Simulation summary

r2SCAN + spin-orbit coupling run on antiperovskite Mg3BiN, negative charge carriers (e⁻) (remark: The undoped crystal's own electrons and holes change the coefficient by 10 μV/K or more up to 10¹⁸ per cm³ at 900 K, and the second set's often at heavier doping and lower temperature too. Those values hang on the gap, and on giving electrons and holes the same relaxation time. r2SCAN usually makes a gap too narrow. HSE06 gives these bands a gap of 0.80 eV) finished: Seebeck coefficient α for a doping density of 1e+18/cm³ at 600 K = -493 μV/K, Seebeck coefficient α for a doping density of 1e+19/cm³ at 600 K = -299 μV/K, Seebeck coefficient α for a doping density of 1e+20/cm³ at 600 K = -133 μV/K, Seebeck coefficient α for a doping density of 1e+21/cm³ at 600 K = -57 μV/K
r2SCAN + spin-orbit coupling run on InOCl (Pmmn), electrons finished: Seebeck coefficient α for a doping density of 1e+18/cm³ at 600 K = -450 μV/K, Seebeck coefficient α for a doping density of 1e+19/cm³ at 600 K = -257 μV/K, Seebeck coefficient α for a doping density of 1e+20/cm³ at 600 K = -96 μV/K
HSE06 + spin-orbit coupling run on Bi3ScO6 (R-3, No. 148), negative charge carriers (e⁻) finished: Seebeck coefficient α for a doping density of 1e+18/cm³ at 600 K = -676 μV/K, Seebeck coefficient α for a doping density of 1e+19/cm³ at 600 K = -478 μV/K, Seebeck coefficient α for a doping density of 1e+20/cm³ at 600 K = -282 μV/K, Seebeck coefficient α for a doping density of 1e+21/cm³ at 600 K = -108 μV/K
HSE06 + spin-orbit coupling run on Sb2TeSe2 (R3m, No. 160), negative charge carriers (e⁻) finished: Seebeck coefficient α for a doping density of 1e+18/cm³ at 600 K = -215 μV/K, Seebeck coefficient α for a doping density of 1e+19/cm³ at 600 K = -208 μV/K, Seebeck coefficient α for a doping density of 1e+20/cm³ at 600 K = -100 μV/K
HSE06 + spin-orbit coupling run on Sr2PtTiO6 (I4/m, No. 87), negative charge carriers (e⁻) finished: Seebeck coefficient α for a doping density of 1e+18/cm³ at 600 K = -635 μV/K, Seebeck coefficient α for a doping density of 1e+19/cm³ at 600 K = -438 μV/K, Seebeck coefficient α for a doping density of 1e+20/cm³ at 600 K = -247 μV/K, Seebeck coefficient α for a doping density of 1e+21/cm³ at 600 K = -98 μV/K
HSE06 + spin-orbit coupling run on BaSr2O3 (P-3m1, No. 164), negative charge carriers (e⁻) finished: Seebeck coefficient α for a doping density of 1e+18/cm³ at 600 K = -613 μV/K, Seebeck coefficient α for a doping density of 1e+19/cm³ at 600 K = -416 μV/K, Seebeck coefficient α for a doping density of 1e+20/cm³ at 600 K = -224 μV/K, Seebeck coefficient α for a doping density of 1e+21/cm³ at 600 K = -72 μV/K
HSE06 + spin-orbit coupling run on Cu2MgSiSeS3 (Cm, No. 8), negative charge carriers (e⁻) finished: Seebeck coefficient α for a doping density of 1e+18/cm³ at 600 K = -414 μV/K, Seebeck coefficient α for a doping density of 1e+19/cm³ at 600 K = -225 μV/K, Seebeck coefficient α for a doping density of 1e+20/cm³ at 600 K = -97 μV/K
r2SCAN + spin-orbit coupling run on hydroxylborite (Mg3(BO3)(OH)3), negative charge carriers (e⁻) finished: Seebeck coefficient α for a doping density of 1e+18/cm³ at 600 K = -555 μV/K, Seebeck coefficient α for a doping density of 1e+19/cm³ at 600 K = -358 μV/K, Seebeck coefficient α for a doping density of 1e+20/cm³ at 600 K = -173 μV/K, Seebeck coefficient α for a doping density of 1e+21/cm³ at 600 K = -44 μV/K
r2SCAN + spin-orbit coupling run on ZnIn2SnP4 (I-42m), holes finished: Seebeck coefficient α for a doping density of 1e+18/cm³ at 600 K = 627 μV/K, Seebeck coefficient α for a doping density of 1e+19/cm³ at 600 K = 429 μV/K, Seebeck coefficient α for a doping density of 1e+20/cm³ at 600 K = 240 μV/K, Seebeck coefficient α for a doping density of 1e+21/cm³ at 600 K = 87 μV/K
HSE06 + spin-orbit coupling run on SbF5 (C2/c, No. 15), valence-band holes (remark: The holes are so heavy that they may hop rather than move in bands, which the calculation assumes) finished: Seebeck coefficient α for a doping density of 1e+18/cm³ at 600 K = 864 μV/K, Seebeck coefficient α for a doping density of 1e+19/cm³ at 600 K = 665 μV/K, Seebeck coefficient α for a doping density of 1e+20/cm³ at 600 K = 467 μV/K, Seebeck coefficient α for a doping density of 1e+21/cm³ at 600 K = 266 μV/K
HSE06 + spin-orbit coupling run on Ba4Te3Se (Cmmm, No. 65), valence-band holes finished: Seebeck coefficient α for a doping density of 1e+18/cm³ at 600 K = 585 μV/K, Seebeck coefficient α for a doping density of 1e+19/cm³ at 600 K = 388 μV/K, Seebeck coefficient α for a doping density of 1e+20/cm³ at 600 K = 203 μV/K, Seebeck coefficient α for a doping density of 1e+21/cm³ at 600 K = 79 μV/K
HSE06 + spin-orbit coupling run on ZnCl2 (P42/nmc, No. 137), valence-band holes finished: Seebeck coefficient α for a doping density of 1e+18/cm³ at 600 K = 787 μV/K, Seebeck coefficient α for a doping density of 1e+19/cm³ at 600 K = 589 μV/K, Seebeck coefficient α for a doping density of 1e+20/cm³ at 600 K = 392 μV/K, Seebeck coefficient α for a doping density of 1e+21/cm³ at 600 K = 210 μV/K
HSE06 + spin-orbit coupling run on zinc-blende HgSe (F-43m, No. 216), negative charge carriers (e⁻) finished: Seebeck coefficient α for a doping density of 1e+18/cm³ at 600 K = -66 μV/K, Seebeck coefficient α for a doping density of 1e+19/cm³ at 600 K = -78 μV/K
r2SCAN + spin-orbit coupling run on Hg3TeSe2 (Cc, No. 9), valence-band holes (remark: The undoped crystal's own electrons and holes change the coefficient by 10 μV/K or more up to 10¹⁹ per cm³ at 300 K, up to 10²⁰ at 600 K and up to 10²⁰ at 900 K, and the second set's often at heavier doping and lower temperature too. Those values, of which some even have their sign reversed, hang on the gap, and on giving electrons and holes the same relaxation time. r2SCAN can close a real gap. HSE06 gives these bands a gap of 0.01 eV) finished: Seebeck coefficient α for a doping density of 1e+18/cm³ at 600 K = -45 μV/K, Seebeck coefficient α for a doping density of 1e+19/cm³ at 600 K = 8 μV/K, Seebeck coefficient α for a doping density of 1e+20/cm³ at 600 K = 158 μV/K, Seebeck coefficient α for a doping density of 1e+21/cm³ at 600 K = 70 μV/K
r2SCAN + spin-orbit coupling run on HfSeS (P3m1, No. 156), valence-band holes (remark: The undoped crystal's own electrons and holes change the coefficient by 10 μV/K or more up to 10¹⁸ per cm³ at 900 K, and the second set's often at heavier doping and lower temperature too. Those values hang on the gap, and on giving electrons and holes the same relaxation time. r2SCAN usually makes a gap too narrow. HSE06 gives these bands a gap of 1.28 eV) finished: Seebeck coefficient α for a doping density of 1e+18/cm³ at 600 K = 558 μV/K, Seebeck coefficient α for a doping density of 1e+19/cm³ at 600 K = 363 μV/K, Seebeck coefficient α for a doping density of 1e+20/cm³ at 600 K = 193 μV/K, Seebeck coefficient α for a doping density of 1e+21/cm³ at 600 K = 77 μV/K
HSE06 + spin-orbit coupling run on Ba3Mo2O9 (R-3c), holes (remark: The holes are so heavy that they may hop rather than move in bands, which the calculation assumes) finished: Seebeck coefficient α for a doping density of 1e+18/cm³ at 600 K = 764 μV/K, Seebeck coefficient α for a doping density of 1e+19/cm³ at 600 K = 565 μV/K, Seebeck coefficient α for a doping density of 1e+20/cm³ at 600 K = 367 μV/K, Seebeck coefficient α for a doping density of 1e+21/cm³ at 600 K = 170 μV/K
r2SCAN + spin-orbit coupling run on PtSi3P2 (P1, No. 1), negative charge carriers (e⁻) (remark: The undoped crystal's own electrons and holes change the coefficient by 10 μV/K or more up to 10¹⁸ per cm³ at 900 K, and the second set's often at heavier doping and lower temperature too. Those values hang on the gap, and on giving electrons and holes the same relaxation time. r2SCAN usually makes a gap too narrow. HSE06 gives these bands a gap of 1.00 eV) finished: Seebeck coefficient α for a doping density of 1e+18/cm³ at 600 K = -472 μV/K, Seebeck coefficient α for a doping density of 1e+19/cm³ at 600 K = -282 μV/K, Seebeck coefficient α for a doping density of 1e+20/cm³ at 600 K = -137 μV/K, Seebeck coefficient α for a doping density of 1e+21/cm³ at 600 K = -80 μV/K
hybrid DFT (HSE06) run on Ho(OH)3 (P63/m, No. 176), valence-band holes finished: Seebeck coefficient α for a doping density of 1e+18/cm³ at 600 K = 634 μV/K, Seebeck coefficient α for a doping density of 1e+19/cm³ at 600 K = 437 μV/K, Seebeck coefficient α for a doping density of 1e+20/cm³ at 600 K = 248 μV/K, Seebeck coefficient α for a doping density of 1e+21/cm³ at 600 K = 115 μV/K
r2SCAN + spin-orbit coupling run on BaSc2Si3O10 (P21/m, No. 11), negative charge carriers (e⁻) (remark: The electrons are so heavy that they may hop rather than move in bands, which the calculation assumes) finished: Seebeck coefficient α for a doping density of 1e+18/cm³ at 600 K = -852 μV/K, Seebeck coefficient α for a doping density of 1e+19/cm³ at 600 K = -654 μV/K, Seebeck coefficient α for a doping density of 1e+20/cm³ at 600 K = -455 μV/K, Seebeck coefficient α for a doping density of 1e+21/cm³ at 600 K = -256 μV/K
HSE06 + spin-orbit coupling run on Cs2NaVO4 (P21/m, No. 11), valence-band holes (remark: The holes are so heavy that they may hop rather than move in bands, which the calculation assumes) finished: Seebeck coefficient α for a doping density of 1e+18/cm³ at 600 K = 870 μV/K, Seebeck coefficient α for a doping density of 1e+19/cm³ at 600 K = 671 μV/K, Seebeck coefficient α for a doping density of 1e+20/cm³ at 600 K = 473 μV/K, Seebeck coefficient α for a doping density of 1e+21/cm³ at 600 K = 275 μV/K
HSE06 + spin-orbit coupling run on Na2BaMg(PO4)2 (P-3, No. 147), negative charge carriers (e⁻) finished: Seebeck coefficient α for a doping density of 1e+18/cm³ at 600 K = -484 μV/K, Seebeck coefficient α for a doping density of 1e+19/cm³ at 600 K = -288 μV/K, Seebeck coefficient α for a doping density of 1e+20/cm³ at 600 K = -116 μV/K
HSE06 + spin-orbit coupling run on AgMgRhF6 (P-31c), electrons (remark: The electrons are so heavy that they may hop rather than move in bands, which the calculation assumes) finished: Seebeck coefficient α for a doping density of 1e+18/cm³ at 600 K = -834 μV/K, Seebeck coefficient α for a doping density of 1e+19/cm³ at 600 K = -636 μV/K, Seebeck coefficient α for a doping density of 1e+20/cm³ at 600 K = -437 μV/K, Seebeck coefficient α for a doping density of 1e+21/cm³ at 600 K = -238 μV/K
r2SCAN + spin-orbit coupling run on Zn(IO3)2 (P21, No. 4), valence-band holes finished: Seebeck coefficient α for a doping density of 1e+18/cm³ at 600 K = 790 μV/K, Seebeck coefficient α for a doping density of 1e+19/cm³ at 600 K = 591 μV/K, Seebeck coefficient α for a doping density of 1e+20/cm³ at 600 K = 393 μV/K, Seebeck coefficient α for a doping density of 1e+21/cm³ at 600 K = 197 μV/K
r2SCAN + spin-orbit coupling run on hexagonal Pr(OH)3, valence-band holes finished: Seebeck coefficient α for a doping density of 1e+18/cm³ at 600 K = 648 μV/K, Seebeck coefficient α for a doping density of 1e+19/cm³ at 600 K = 450 μV/K, Seebeck coefficient α for a doping density of 1e+20/cm³ at 600 K = 259 μV/K, Seebeck coefficient α for a doping density of 1e+21/cm³ at 600 K = 114 μV/K